DFT results

Crystal & Space group & Functional & Result \\
\hline
Bi$_{12}$O$_{16}$F$_{5}$ & P$\bar{1}$ & r²SCAN & second-order elastic constant C$_{44}$ 33.9 GPa; second-order elastic constant C$_{55}$ 33.5 GPa; second-order elastic constant C$_{66}$ 37.2 GPa; second-order elastic constant C$_{14}$ 11.4 GPa; second-order elastic constant C$_{15}$ 10.4 GPa; second-order elastic constant C$_{16}$ -21.6 GPa \\
cesium technetium fluoride CsTcF$_{6}$ & R$\bar{3}$m & r²SCAN shifted to the HSE06 gap & ordinary index n$_{o}$ at 589 nm (E ⊥ c) 1.69; refractive index n in the crystallographic c direction at λ = 589 nm 1.68 \\
C$_{12}$H$_{12}$HgI$_{2}$N$_{2}$ & P$\bar{1}$ & r²SCAN+rVV10 shifted to the HSE06 gap & refractive index extrapolated to infinite wavelength 1.94; high-frequency dielectric constant 3.75; RI at 589 nm 2.02; birefringence in the long-wavelength limit 0.280; birefringence value (Δn) at λ = 589 nm 0.327; ν$_{d}$ 15 \\
YMn2Al2C & P4/mmm & r²SCAN & ε$_{2}$ at 3 eV excluding the intraband (Drude) term 14; ε$_{2}$ at 5 eV excluding the intraband (Drude) term 7.9 \\
vanadium manganese arsenide VMnAs & P4/nmm & r²SCAN & modulus of rigidity 47.4 GPa; Young's modulus E 125 GPa; Poisson coefficient 0.31; theoretical density 6.70 g cm⁻³; bulk modulus 110 GPa; universal anisotropy index A^U 4.6 \\
delta-Ni$_{2}$Al$_{3}$ & P$\bar{3}$m1 & r²SCAN & ε$_{2}$ at 3 eV excluding the intraband (Drude) term 12; ε$_{2}$ at 5 eV excluding the intraband (Drude) term 10 \\
LiHI & C2/m & HSE06 & calculated direct band gap 6.09 eV; bandgap calculated with spin–orbit coupling (SOC) 5.44 eV; calculated lowest direct energy gap with spin–orbit effects 5.77 eV \\
intermetallic MnPd$_{6}$Cu$_{5}$ & Cmmm & r²SCAN & minimum Pd–Cu interatomic distance 2.57 Å; minimum Mn–Pd interatomic distance 2.61 Å \\